According to harmonic transition-state theory on optB88-vdW//rev-vdW-DF2, the reaction Ir(MeCp)* → Ir(cyclo[C(CH2)CHCHCHCH])* + H* on Ir(100) (remark: the same calculation in rev-vdW-DF2 missed its lab check on barriers; an adsorbate's ring lies on the surface, and has nearly left its metal; the barrier may be too low, as DFT didn't follow the whole path) has a log10 of the backward rate constant in s⁻¹ (300 °C, per site at unit coverages) of 2.6.

According to harmonic transition-state theory on RPBE//rev-vdW-DF2, the reaction SiH3CH3* → SiH2CH3* + H* on Si-terminated IrSi(011) (axes b < a < c) precovered with 8.9 CH3 per nm² (surface cell area 1.57 nm²) (remark: the layer has a lower arrangement that the search missed; counts from the reactant's rearranged layer; the top may be too high, as its layer is in a higher form than the reactant's) has a log10 of the backward rate constant in s⁻¹ (300 °C, per site at unit coverages) of -10.0 and a log10 of the reaction probability per collision from the gas (300 °C, if the layer doesn't block it) of -31.4.

At the harmonic transition-state theory on RPBE//rev-vdW-DF2 level, the dissociation of adsorbed Si3H8 into adsorbed SiH3SiHSiH3 and H on CO-precovered Co/Si-terminated CoSi(100) (3.4 CO/nm²) (surface cell area 1.17 nm²) (remark: an adsorbate has partly split; the barrier may be too low, as DFT didn't follow the whole path) shows a log10 of the backward rate constant in s⁻¹ (300 °C, per site at unit coverages) of 5.7.

At the harmonic transition-state theory on optB88-vdW//rev-vdW-DF2 level, the reaction Ru(C6H6)* + O* → Ru(cyclo[CCHCHCHCHCH])* + OH* on Ru(10-15) (remark: the same calculation in rev-vdW-DF2 missed its lab check on barriers; an adsorbate's ring lies on the surface, and has nearly left its metal) shows a log10 of the backward rate constant in s⁻¹ (300 °C, per site at unit coverages) of 1.3.

According to harmonic transition-state theory on rev-vdW-DF2, the reaction AlH2(EtCp)* → AlH2* + (EtCp)* on Al-terminated NiAl(100) (remark: this method missed its lab check on barriers; the barrier may be far too high, as the top wasn't joined to the reactant; no saddle, as the path falls straight to the products) has a log10 of the backward rate constant in s⁻¹ (300 °C, per site at unit coverages) of 4.8 and a log10 of the reaction probability per collision from the gas (300 °C) of 0.0.

At the harmonic transition-state theory on rev-vdW-DF2 level, Ir(CH2CHCH)* → Ir* + CH2CHCH* (IrAl(110), Al/Ir-terminated, precovered with 5.9 Al(CH3) nm⁻²) (surface cell area 1.02 nm²) (remark: this method missed its lab check on clean surfaces' barriers; the saddle is mainly another motion than the bond's breaking) shows a log10 of the backward rate constant in s⁻¹ (300 °C, per site at unit coverages) of 3.5.

At the harmonic transition-state theory on optB88-vdW//rev-vdW-DF2 level, the formation of N(CH3)2* and SiH3* from SiH3N(CH3)2* on the Si-terminated (10-12) face of NbSi2 precoated with silicon at 13.7 at./nm² (surface cell area 1.53 nm²) (remark: the same calculation in rev-vdW-DF2 missed its lab check on clean surfaces' barriers; the surface itself rearranges; the layer rearranges into a higher form than its reference, and a lower one may exist; the layer has a lower arrangement that the search missed) shows a log10 of the backward rate constant in s⁻¹ (300 °C, per site at unit coverages) of 0.4.

According to harmonic transition-state theory on RPBE//rev-vdW-DF2, the reaction Ni(Cp)* + O* → Ni(cyclo[CCHCHCHCH])* + OH* on Ni(111) (remark: an adsorbate's ring lies on the surface, and has nearly left its metal) has a log10 of the backward rate constant in s⁻¹ (300 °C, per site at unit coverages) of 7.3.

According to harmonic transition-state theory on rev-vdW-DF2, the reaction CoCl2* → CoCl* + Cl* on Si-terminated CoSi2(111) precovered with 6.3 I per nm² (1.12 nm² cell) (remark: this method missed its lab check on clean surfaces' barriers; the layer has a lower arrangement that the search missed; the saddle has no imaginary mode on a rigid slab; counts from the reactant's rearranged layer; the top may be too high, as its layer is in a higher form than the reactant's) has a log10 of the backward rate constant in s⁻¹ (300 °C, per site at unit coverages) of 1.1 and a log10 of the reaction probability per collision from the gas (300 °C, if the layer doesn't block it) of 0.0.

According to harmonic transition-state theory on RPBE//rev-vdW-DF2, the surface reaction SiH4(ad) → SiH3(ad) + H(ad) on the Si termination of tetragonal WSi2(112) in the presence of preadsorbed Si (7.2 atoms per nm²) (surface cell area 1.24 nm²) (remark: the surface itself rearranges; an adsorbed state may be short-lived) has a log10 of the backward rate constant in s⁻¹ (300 °C, per site at unit coverages) of -2.0.

According to harmonic transition-state theory on optB88-vdW//rev-vdW-DF2, the reaction Al(CH3)3F* + RuF4* → Al(CH3)2F* + Ru(CH3)F4* on the Al/Ru-terminated RuAl(110) surface (remark: the same calculation in rev-vdW-DF2 missed its lab check on barriers; the path may not begin at the reactant's pose; further bonds break past the saddle) has a log10 of the backward rate constant in s⁻¹ (300 °C, per site at unit coverages) of 0.4.

At the harmonic transition-state theory on r²SCAN+rVV10//rev-vdW-DF2 level, the reaction SiH4* + F* → SiH3* + HF* on Si-terminated PtSi(011) (axes b < a < c) precovered with 5.1 F per nm² (surface cell area 1.58 nm²) (remark: the same calculation in rev-vdW-DF2 missed its lab check on clean surfaces' barriers; the barrier may be too high, as the path starts above the reactants' lowest state) shows a log10 of the backward rate constant in s⁻¹ (300 °C, per site at unit coverages) of -1.1.

According to harmonic transition-state theory on optB88-vdW//rev-vdW-DF2, the reaction Ni(CH3CH(CH2)CH3)(tmeda)Cl* → Ni(CH3C(CH2)CH3)(tmeda)Cl* + H* on Al-terminated Ni2Al3(10-11) (tmeda: tetramethylethylenediamine) (remark: the same calculation in rev-vdW-DF2 missed its lab check on barriers; a pose with a barely broken bond is lower; further bonds break past the saddle) has a log10 of the backward rate constant in s⁻¹ (300 °C, per site at unit coverages) of 4.8.

According to harmonic transition-state theory on r²SCAN+rVV10//rev-vdW-DF2, the reaction Pt(CH3)2(cod)* + O* → Pt(cyclo[CH2CH2CHCHCH2CHCHCH])(CH3)2* + OH* on Pt(111) (cod: 1,5-cyclooctadiene) (remark: the same calculation in rev-vdW-DF2 missed its lab check on barriers; an adsorbate's ring lies on the surface, and has nearly left its metal) has a log10 of the backward rate constant in s⁻¹ (300 °C, per site at unit coverages) of -0.2.

At the harmonic transition-state theory on rev-vdW-DF2 level, the reaction CH2CC* → CHCC* + H* on Al-terminated D023-ZrAl3(110) (remark: this method missed its lab check on barriers; a lower minimum than the products' lies just after the saddle) shows a log10 of the backward rate constant in s⁻¹ (300 °C, per site at unit coverages) of 2.8.

According to harmonic transition-state theory on RPBE//rev-vdW-DF2, the surface reaction WO2Cl2(ads) + AlH2(ads) → AlH2Cl(ads) + WO2Cl(ads) on W(110) (remark: an earlier saddle may be higher) has a log10 of the backward rate constant in s⁻¹ (300 °C, per site at unit coverages) of 1.9.

According to harmonic transition-state theory on optB88-vdW//rev-vdW-DF2, SiIN(CH3)2* → N(CH3)2* + SiI* on the Si/Ti-terminated C54-TiSi2(131) surface, indexed with a < b < c (remark: the same calculation in rev-vdW-DF2 missed its lab check on barriers; the barrier may be far too high, as the path may not begin at the reactant's lowest pose) has a log10 of the backward rate constant in s⁻¹ (300 °C, per site at unit coverages) of -1.1.

At the harmonic transition-state theory on optB88-vdW//rev-vdW-DF2 level, the reaction Si3H8* → SiH3SiHSiH3* + H* on Si-terminated Mo3Si(110) precovered with 8.9 Cl per nm² (1.35 nm² cell) (remark: the same calculation in rev-vdW-DF2 missed its lab check on clean surfaces' barriers; the layer rearranges into a higher form than its reference, and a lower one may exist; the saddle has no imaginary mode on a rigid slab; the barrier may be too low, as DFT didn't follow the whole path; the saddle is mainly another motion than the bond's breaking) shows a log10 of the backward rate constant in s⁻¹ (300 °C, per site at unit coverages) of -3.6.

According to harmonic transition-state theory on optB88-vdW//rev-vdW-DF2, the SiH4* + F* → SiH3* + HF* step on Si-terminated TaSi2(10-12) bearing a F precoverage of 15.7 atoms per nm² (surface cell area 1.53 nm²) (remark: the same calculation in rev-vdW-DF2 missed its lab check on clean surfaces' barriers; the surface itself rearranges; the layer rearranges into a lower form than its reference; the layer has a lower arrangement that the search missed; the search may have missed a lower arrangement of the layer; may include a further rebuilding of the surface; a lower path, on which other bonds change too, may exist) has a log10 of the backward rate constant in s⁻¹ (300 °C, per site at unit coverages) of -0.6.

At the harmonic transition-state theory on RPBE//rev-vdW-DF2 level, Si3H8(ads) → SiH3SiHSiH3(ads) + H(ads) on MoSi2(112) (tetragonal, Si termination, Br precoverage 6.5 nm⁻²) (surface cell area 1.24 nm²) (remark: the surface itself rearranges; the layer rearranges into a higher form than its reference, and a lower one may exist; the layer has a lower arrangement that the search missed) shows a log10 of the backward rate constant in s⁻¹ (300 °C, per site at unit coverages) of 2.1.

According to harmonic transition-state theory on rev-vdW-DF2, the reaction Hf(NH3)CpCl3* → Hf(NH2)CpCl3* + H* on Hf/N-terminated HfN(100) (remark: this method missed its lab check on barriers; the barrier may be far too high, as the path may not begin at the reactant's lowest pose) has a log10 of the backward rate constant in s⁻¹ (300 °C, per site at unit coverages) of -9.5.

According to harmonic transition-state theory on optB88-vdW//rev-vdW-DF2, the decomposition of adsorbed CNH2 into adsorbed NH2 and adsorbed C on Al/Cu-terminated θ-CuAl2(101) (remark: the same calculation in rev-vdW-DF2 missed its lab check on barriers; the surface itself rearranges) has a log10 of the backward rate constant in s⁻¹ (300 °C, per site at unit coverages) of 0.2.

At the harmonic transition-state theory on r²SCAN+rVV10//rev-vdW-DF2 level, the Mo(OH)Cl4* + H* -> MoCl4* + H2O* step on the Si-terminated Mo5Si3(110) slab (remark: the same calculation in rev-vdW-DF2 missed its lab check on barriers; a bond is so stretched that an adsorbate may be little more than its pieces; the barrier may be far too high, as the path may not begin at the reactant's lowest pose; only an estimate, as no saddle converged; further bonds break past the saddle) shows a log10 of the backward rate constant in s⁻¹ (300 °C, per site at unit coverages) of 2.5.

At the harmonic transition-state theory on RPBE//rev-vdW-DF2 level, the reaction SiI3OCH3* → CH3O* + SiI3* on Si-terminated ZrSi2(021) (axes c < a < b) (remark: the path may rise further; only an estimate, as no saddle converged; further bonds break past the saddle) shows a log10 of the backward rate constant in s⁻¹ (300 °C, per site at unit coverages) of 1.5 and a log10 of the reaction probability per collision from the gas (300 °C) of -11.3.

According to harmonic transition-state theory on RPBE//rev-vdW-DF2, the reaction RhCp(CO)2* + O* → RhCp(CO)* + CO2* on Rh(100) (remark: a ligand is bound by another atom than usual; an adsorbate's ring lies on the surface, and has nearly left its metal; only an estimate, as no saddle converged) has a log10 of the backward rate constant in s⁻¹ (300 °C, per site at unit coverages) of 8.1.

According to harmonic transition-state theory on optB88-vdW//rev-vdW-DF2, the reaction hfac* + H2O2* → Hhfac* + OOH* on Cu(111) (Hhfac: hexafluoroacetylacetone (enol), hfac: hexafluoroacetylacetonate) (remark: the same calculation in rev-vdW-DF2 missed its lab check on barriers) has a log10 of the backward rate constant in s⁻¹ (300 °C, per site at unit coverages) of 12.9.

At the harmonic transition-state theory on RPBE//rev-vdW-DF2 level, the elementary step Rh(C2H4)2* → Rh(C2H4)* + C2H4* on RhAl(110) (Al/Rh termination) precovered with 5.9 AlCl per nm² (surface cell area 1.01 nm²) (remark: an adsorbed state may be short-lived; the barrier may be too high, as the path starts above the reactants' lowest state; the layer rearranges into a higher form than its reference, and a lower one may exist; the barrier may be too low, as DFT didn't follow the whole path) shows a log10 of the backward rate constant in s⁻¹ (300 °C, per site at unit coverages) of -13.3.

According to harmonic transition-state theory on r²SCAN+rVV10//rev-vdW-DF2, the reaction SiHCl3* → SiHCl2* + Cl* on Ni-terminated δ-Ni2Si(100) (axes b < a < c) precovered with 5.7 Cl per nm² (surface cell area 1.05 nm²) (remark: the same calculation in rev-vdW-DF2 missed its lab check on clean surfaces' barriers; the layer rearranges into a higher form than its reference, and a lower one may exist; the barrier may be too high, as the path starts above the reactants' lowest state) has a log10 of the backward rate constant in s⁻¹ (300 °C, per site at unit coverages) of -0.2.

According to harmonic transition-state theory on rev-vdW-DF2, the reaction Sc(Me-amd)Cp2* + H* → Sc(Me-amd)(Cp)* + CpH* on Sc/Si-terminated ScSi(010) (axes c < a < b) (Me-amd: N,N'-dimethylacetamidinate) (remark: this method missed its lab check on barriers; the path may rise further; only an estimate, as no saddle converged) has a log10 of the backward rate constant in s⁻¹ (300 °C, per site at unit coverages) of -4.5.

At the harmonic transition-state theory on RPBE//rev-vdW-DF2 level, the reaction SiH3Cl* → SiH2Cl* + H* on Ru/Si-terminated CsCl-type RuSi(110) precovered with 7.2 Cl per nm² (surface cell area 0.97 nm²) (remark: the surface itself rearranges; the layer rearranges into a higher form than its reference, and a lower one may exist) shows a log10 of the backward rate constant in s⁻¹ (300 °C, per site at unit coverages) of 8.9 and a log10 of the reaction probability per collision from the gas (300 °C, if the layer doesn't block it) of -10.4.

According to harmonic transition-state theory on optB88-vdW//rev-vdW-DF2, the reaction Rh(cyclo[CCHCHCHCH])* → Rh* + cyclo[CCHCHCHCH]* on Si-terminated MnP-type RhSi(011) (axes b < a < c) precovered with 15.2 Si per nm² (surface cell area 1.58 nm²) (remark: the same calculation in rev-vdW-DF2 missed its lab check on clean surfaces' barriers; the saddle has no imaginary mode on a rigid slab; the surface itself rearranges) has a log10 of the backward rate constant in s⁻¹ (300 °C, per site at unit coverages) of 5.9.

According to harmonic transition-state theory on r²SCAN+rVV10//rev-vdW-DF2, the reaction AlH(CH3)2* → AlH(CH3)* + CH3* on Al-terminated γ-TiAl(110) precovered with 4.4 N(CH3)2 per nm² (surface cell area 1.37 nm²) (remark: the same calculation in rev-vdW-DF2 missed its lab check on clean surfaces' barriers; the layer rearranges into a higher form than its reference, and a lower one may exist; only an estimate, as no saddle converged; the slab's lower magnetic state isn't used; further bonds break past the saddle) has a log10 of the backward rate constant in s⁻¹ (300 °C, per site at unit coverages) of -0.6 and a log10 of the reaction probability per collision from the gas (300 °C, if the layer doesn't block it) of -3.1.